crystal; space group; functional; result
CmSeCl; Pnma, no. 62; r²SCAN; "density-of-states mass of conduction electrons 0.77 m0; effective DOS Nc (T = 300 K) 1.7e+19 cm⁻³; CB1–CB2 separation within the CBM spin channel 0.31 eV; effective mass of a hole (m*h) 1.0 m0; density of states effective mass of holes 1.4 m0; VB effective density of states at 300 K 4.1e+19 cm⁻³"
rutile-type zirconia; -; r²SCAN; "density-of-states mass of conduction electrons 3.0 m0; effective DOS Nc (T = 300 K) 1.3e+20 cm⁻³; energy of the next conduction band above the lowest one 0.00 eV; effective mass of a hole (m*h) 1.9 m0; density of states effective mass of holes 2.0 m0; VB effective density of states at 300 K 6.8e+19 cm⁻³"
C9H11NO6S; P-1, no. 2; r²SCAN+rVV10; "density-of-states mass of conduction electrons 12 m0; effective DOS Nc (T = 300 K) 1.1e+21 cm⁻³; energy of the next conduction band above the lowest one 0.17 eV; effective mass of a hole (m*h) 16 m0; density of states effective mass of holes 13 m0; VB effective density of states at 300 K 1.2e+21 cm⁻³"
CdFeCl4; I-4, no. 82; r²SCAN+U+rVV10; "density-of-states mass of conduction electrons 1.1 m0; effective DOS Nc (T = 300 K) 2.8e+19 cm⁻³; CB1–CB2 separation within the CBM spin channel 0.38 eV; effective mass of a hole (m*h) 12 m0; density of states effective mass of holes 13 m0; VB effective density of states at 300 K 1.2e+21 cm⁻³"
Sr4Bi2O; P21/m; r²SCAN+rVV10; "density-of-states mass of conduction electrons 0.12 m0; effective DOS Nc (T = 300 K) 1e+18 cm⁻³; energy of the next conduction band above the lowest one 0.41 eV; effective mass of a hole (m*h) 0.42 m0; density of states effective mass of holes 0.70 m0; VB effective density of states at 300 K 1.5e+19 cm⁻³"
LuIn(BO3)2; R-3, no. 148; r²SCAN; "density-of-states mass of conduction electrons 0.57 m0; effective DOS Nc (T = 300 K) 1.1e+19 cm⁻³; energy of the next conduction band above the lowest one 2.52 eV; effective mass of a hole (m*h) 1.7 m0; density of states effective mass of holes 4.5 m0; VB effective density of states at 300 K 2.4e+20 cm⁻³"
La2Tc2O7; Fd-3m; r²SCAN; "density-of-states mass of conduction electrons 3.1 m0; effective DOS Nc (T = 300 K) 1.4e+20 cm⁻³; CB1–CB2 separation within the CBM spin channel 0.00 eV; effective mass of a hole (m*h) 4.0 m0; density of states effective mass of holes 3.6 m0; VB effective density of states at 300 K 1.7e+20 cm⁻³"
calcium monophosphide; P-62m, no. 189; r²SCAN; "density-of-states mass of conduction electrons 0.86 m0; effective DOS Nc (T = 300 K) 2e+19 cm⁻³; energy of the next conduction band above the lowest one 0.26 eV; effective mass of a hole (m*h) 0.54 m0; density of states effective mass of holes 0.86 m0; VB effective density of states at 300 K 2e+19 cm⁻³"
lanthanum yttrium oxide; C2, no. 5; r²SCAN; "density-of-states mass of conduction electrons 0.66 m0; effective DOS Nc (T = 300 K) 1.3e+19 cm⁻³; energy of the next conduction band above the lowest one 0.64 eV; effective mass of a hole (m*h) 4.1 m0; density of states effective mass of holes 3.6 m0; VB effective density of states at 300 K 1.7e+20 cm⁻³"
C18H10O4; P-1, no. 2; r²SCAN+rVV10; "density-of-states mass of conduction electrons 2.5 m0; effective DOS Nc (T = 300 K) 1e+20 cm⁻³; energy of the next conduction band above the lowest one 1.12 eV; effective mass of a hole (m*h) 1.0 m0; density of states effective mass of holes 2.6 m0; VB effective density of states at 300 K 1.1e+20 cm⁻³"
FrAmCl3; I4/mcm, no. 140; r²SCAN+rVV10; "density-of-states mass of conduction electrons 0.21 m0; effective DOS Nc (T = 300 K) 2.4e+18 cm⁻³; CB1–CB2 separation within the CBM spin channel 0.32 eV; E_CBM(opposite spin) − E_CBM 0.24 eV; effective mass of a hole (m*h) 3.0 m0; density of states effective mass of holes 3.9 m0"
RbGaCl3; P21/c, no. 14; r²SCAN+rVV10; "density-of-states mass of conduction electrons 6.2 m0; effective DOS Nc (T = 300 K) 3.9e+20 cm⁻³; energy of the next conduction band above the lowest one 0.00 eV; effective mass of a hole (m*h) 10 m0; density of states effective mass of holes 8.3 m0; VB effective density of states at 300 K 6e+20 cm⁻³"